{"formula": "LiAg₅F₆ (lithium silver fluoride)", "sg": "C2/m", "xc": "DFT-r2SCAN", "average QTAIM charge of Li [e]": 0.92, "average QTAIM charge of Ag [e]": 0.73, "average QTAIM charge of F [e]": -0.76}
{"formula": "LaCo₂Cu intermetallic", "sg": "R3m", "xc": "DFT-r2SCAN", "largest magnetic moment from the spin density integrated over an atomic sphere [μ_B]": 1.85}
{"formula": "FeSmGe₂O₇", "sg": "P2₁/c", "xc": "r2SCAN+U", "number of electrons in occupied 5d states per Sm atom": 1.1, "occupied Sm 5d band centre relative to the VBM [eV]": -2.89, "number of electrons in occupied 3d states per Fe atom": 5.6, "occupied Fe 3d band centre relative to the VBM [eV]": -5.46, "number of electrons in occupied 4s states per Ge atom": 0.5, "occupied Ge 4s band centre relative to the VBM [eV]": -7.23}
{"formula": "LaNiAs (lanthanum nickel arsenide)", "sg": "P6₃/mmc", "xc": "DFT-r2SCAN", "average imaginary part of the interband relative permittivity (800–2500 nm)": 16}
{"formula": "Cs₂FeO₄ (cesium iron oxide)", "sg": "Pnma", "xc": "r2SCAN+U", "number of electrons in occupied 5p states per Cs atom": 5.9, "occupied Cs 5p band centre relative to the VBM [eV]": -6.66, "number of electrons in occupied 3d states per Fe atom": 5.7, "occupied Fe 3d band centre relative to the VBM [eV]": -4.78, "number of electrons in occupied 2p states per O atom": 4.8, "occupied O 2p band centre relative to the VBM [eV]": -2.23}
{"formula": "Pr₃Pt₄ intermetallic", "sg": "R-3", "xc": "DFT-r2SCAN", "average imaginary part of the interband relative permittivity (800–2500 nm)": 34}
{"formula": "CoGa₂IrO₈ (cobalt gallium iridium oxide)", "sg": "Cmmm", "xc": "r2SCAN+U", "unsigned quadrupole coupling constant (QCC) of Ga [MHz]": 15.3, "position of the highest-frequency peak in the gallium NQR spectrum [MHz]": 8.05}
{"formula": "CaHfRuO6", "sg": "P-31c", "xc": "DFT-r2SCAN", "calculated energy gap including spin-orbit interaction [eV]": 0.00}
{"formula": "Sr₂GaIrO₆ (strontium gallium iridium oxide)", "sg": "P2₁/c", "xc": "DFT-r2SCAN", "E_form [eV/atom]": -2.14}
{"formula": "Rh₆SnSb (rhodium tin antimonide)", "sg": "Fm-3m", "xc": "DFT-r2SCAN", "rhodium 4d density of states at the Fermi energy per eV per rhodium atom": 0.82, "tin 5s density of states at the Fermi energy per eV per tin atom": 0.26, "tin 5p density of states at the Fermi energy per eV per tin atom": 0.25, "antimony 5s density of states at the Fermi energy per eV per antimony atom": 0.18, "antimony 5p density of states at the Fermi energy per eV per antimony atom": 0.11}
{"formula": "Ta₆Mo₂Rh intermetallic", "sg": "C2/m", "xc": "DFT-r2SCAN", "tantalum 5d density of states at the Fermi energy per eV per tantalum atom": 0.32, "molybdenum 4d density of states at the Fermi energy per eV per molybdenum atom": 0.25, "rhodium 4d density of states at the Fermi energy per eV per rhodium atom": 0.23}
{"formula": "CaNi2Sn", "sg": "P63/mmc", "xc": "DFT-r2SCAN", "DOS at the Fermi level (SOC included) [per eV per atom]": 0.53}